Simulation summary

According to DFT-r2SCAN, a neutral Ga monovacancy in tetragonal GaCuCl4 in P-42c, No. 112 (μ_Ga at the Ga-rich limit) has an E_f of 2.80 eV.

At the HSE06+SOC level, cubic BiCoTi in F-43m, No. 216 shows an undoped conductivity σ divided by scattering time τ at 600 K of 0.00031 ×10¹⁸ per Ω m s and an undoped conductivity σ divided by scattering time τ at 900 K of 0.020 ×10¹⁸ per Ω m s.

According to DFT-r2SCAN, Sr4Bi6O19 in I23 has a one-dimensional rms displacement of Sr atoms at 298 K of 0.114 Å, a one-dimensional rms displacement of Bi atoms at 298 K of 0.076 Å and a one-dimensional rms displacement of O atoms at 298 K of 0.106 Å.

According to DFT-r2SCAN, Pd3AuBi in P21/m has an EFG Vzz (Au) of 7.54 ×10²¹ V/m², an EFG asymmetry parameter η at the Au site of 0.99, a modulus of the gold nuclear quadrupole coupling e²Qq/h of 99.8 MHz and a highest Au NQR frequency of 57.5 MHz.

According to r²SCAN with HSE06 band edges, a W-on-Sb antisite defect in triclinic WSb2O6 in P-1, No. 2 (Wyckoff 2i, x = 0.38, y = 0.92, z = 0.33, growth conditions giving the defect its lowest formation energy) (remark: further charges may be stable) has an E_f(q = +3, EF = E_VBM) of -3.73 eV and an E_f(q = +2, EF = E_VBM) of -1.65 eV.

According to r²SCAN+rVV10, orthorhombic Sn2TiCuS5 in Cmc2_1, No. 36 has a K of 26.9 GPa and a universal elastic anisotropy index of 1.3.

At the HSE06+SOC level, electron carriers in tetragonal AlGaBaSe4 in P4/nbm, No. 125 shows a highest power factor normalised by the relaxation time at 600 K of 11 ×10¹⁰ W/(m K² s) and a highest power factor normalised by the relaxation time at 900 K of 22 ×10¹⁰ W/(m K² s).

According to HSE06+SOC, electrons in CaSb4Te7 in P-3m1 has a S at carrier concentration 1e+18 cm⁻³ and T = 900 K of -20 μV K⁻¹.

At the DFT-r2SCAN level, GaAl3N4 in Pmn21 (remark: signs depend on the cell's orientation) shows a Pockels tensor component r33 (electronic part) of 0.30 pm/V, a Pockels tensor component r13 (electronic part) of 0.12 pm/V, a Pockels tensor component r23 (electronic part) of 0.12 pm/V, a Pockels tensor component r42 (electronic part) of 0.11 pm/V and a Pockels tensor component r51 (electronic part) of 0.12 pm/V.

At the r²SCAN+SOC level, rhombohedral CrGeOS in R3m, No. 160 shows a magnetic anisotropy energy density of 0.18 MJ/m³ and a magnetocrystalline anisotropy energy of 0.067 meV per magnetic atom.

According to DFT-r2SCAN, the 197Au Mössbauer spectrum of tetragonal ordered Mg1.5Zn0.5Au in P4/mmm, No. 123 has a ΔEQ(Au) of -0.31 mm/s, an EFG Vzz (Au) of -2.96 ×10²¹ V/m² and an EFG asymmetry parameter η at the Au site of 0.00.

According to r²SCAN+rVV10, the 197Au Mössbauer spectrum of tetragonal Ga5AuTe8 in P-42m, No. 111 has a ΔEQ(Au) of -0.24 mm/s, an EFG Vzz (Au) of -2.28 ×10²¹ V/m² and an EFG asymmetry parameter η at the Au site of 0.00.

At the r²SCAN+SOC level, Sr2Mn2SnO8 in C2/m shows a magnetic anisotropy energy density of 0.076 MJ/m³ and a magnetocrystalline anisotropy energy of 0.041 meV per magnetic atom.

According to r²SCAN+rVV10, triclinic HgSe2·2NH3 in P-1, No. 2 has an EFG Vzz (Hg) of -53.9 ×10²¹ V/m², an EFG asymmetry parameter η at the Hg site of 0.15, a modulus of the mercury nuclear quadrupole coupling e²Qq/h of 504 MHz and a highest Hg NQR frequency of 253 MHz.

At the DFT-r2SCAN level, the 197Au Mössbauer spectrum of AuZn2 in Pnma shows a ΔEQ(Au) of 0.88 mm/s, an EFG Vzz (Au) of 8.24 ×10²¹ V/m² and an EFG asymmetry parameter η at the Au site of 0.16.

According to DFT-r2SCAN, triclinic CuB2S4O16 in P-1, No. 2 (at T = 300 K) has a median phonon lifetime (heat-carrying modes, minimum-κ direction) of 6.1 ps.

According to DFT-r2SCAN, amorphous As14Se52Te34 has an ε(0) of 14.178.

According to DFT-r2SCAN, tetragonal Ga2In5 in P4/mbm, No. 127 has an energy above the hull (EAH) of 81 meV/atom.

At the DFT-r2SCAN level, SrO in contact with InAlAs2 (remark: a learned potential made the glass; this method failed its lab check) shows an insulator density of 4.264 g/cm^3 and a gate dielectric optical permittivity ε_opt of 3.365.

According to HSE06+SOC, electron carriers in cubic Ag2Li3Ge3 in Pn-3m, No. 224 has a S at carrier concentration 1e+20 cm⁻³ and T = 300 K of -16 μV K⁻¹.

At the r²SCAN+SOC level, p-type carriers in trigonal SbTe in P-3m1, No. 164 (remark: The undoped crystal's own electrons and holes change the coefficient by 10 μV/K or more up to 10¹⁹ per cm³ at 300 K, up to 10²⁰ at 600 K and up to 10²⁰ at 900 K, and the second set's often at heavier doping and lower temperature too. Those values hang on the overlap, and on giving electrons and holes the same relaxation time. r2SCAN can close a real gap. HSE06 gives these bands no gap) shows a S at carrier concentration 1e+21 cm⁻³ and T = 300 K of 9 μV K⁻¹.

According to DFT-r2SCAN, tetragonal AuCuCaSi2 in I-4m2, No. 119 has an EFG asymmetry parameter η at the Si site of 0.76.

At the r²SCAN+SOC level, monoclinic FeMnP2 in P2_1/m, No. 11 shows a Mn orbital magnetic moment (spin quantization axis along b) of 0.020 Bohr magnetons, a Fe orbital magnetic moment (spin quantization axis along b) of 0.021 Bohr magnetons, a Mn orbital moment for magnetization along [−0.73 0 1] of 0.024 Bohr magnetons and a Fe orbital moment for magnetization along [−0.73 0 1] of 0.023 Bohr magnetons.

At the DFT-r2SCAN level, the 193Ir Mössbauer spectrum of orthorhombic PtIrMo in Imm2, No. 44 shows a ΔEQ(Ir) of 1.05 mm/s, an EFG Vzz (Ir) of 6.70 ×10²¹ V/m² and an EFG asymmetry parameter η at the Ir site of 0.31.

According to DFT-r2SCAN, the 197Au Mössbauer spectrum of hexagonal AuLi10N3 in P-6m2, No. 187 has a ΔEQ(Au) of 0.23 mm/s, an EFG Vzz (Au) of 2.16 ×10²¹ V/m² and an EFG asymmetry parameter η at the Au site of 0.00.

At the DD-RSH-CAM level, an interstitial H atom in orthorhombic TiBaO3 in C222_1, No. 20 (remark: further charges may be stable) shows a trap depth Ec − Et (+/0) of 0.36 eV.

According to r²SCAN+SOC, tetragonal FeCrV4 in P4/mmm, No. 123 has a magnetic anisotropy energy density of -0.068 MJ/m³ and a magnetocrystalline anisotropy energy of -0.0080 meV per magnetic atom.

According to r²SCAN+SOC, orthorhombic CuNi in Pmmn, No. 59 has a magnetic anisotropy energy density of 1.00 MJ/m³, a magnetocrystalline anisotropy energy of 0.14 meV per magnetic atom, an anisotropy field of 8.7 T, a magnetic hardness parameter κ of 3.87 and a theoretical (BH)_max of 17 kJ/m³.

At the DFT-r2SCAN level, CoPdTe6 in P-1 shows a Bader volume averaged over Co sites of 12.3 Å³, a Bader volume averaged over Pd sites of 18.8 Å³ and a Bader volume averaged over Te sites of 29.3 Å³.

According to r²SCAN+rVV10 with dielectric-dependent hybrid r²SCAN band edges, P-4m2 AlInAs2 (001) [zincblende (100)] deposited on I-42d ZnSnAs2 (100), coincidence cell 3 (remark: not checked against measurements) has a VBM of AlInAs2 relative to ZnSnAs2 of -0.39 eV and a CBM of AlInAs2 relative to ZnSnAs2 of 0.57 eV.

According to DFT-r2SCAN, the 197Au Mössbauer spectrum of monoclinic Au2PtSr8N in P2/m, No. 10 has a ΔEQ(Au) of -0.18 mm/s, an EFG Vzz (Au) of -1.73 ×10²¹ V/m² and an EFG asymmetry parameter η at the Au site of 0.18.

At the DFT-r2SCAN level, the 193Ir Mössbauer spectrum of LiEu2IrO6 in P21/c shows a ΔEQ(Ir) of 0.57 mm/s, an EFG Vzz (Ir) of 3.52 ×10²¹ V/m² and an EFG asymmetry parameter η at the Ir site of 0.59.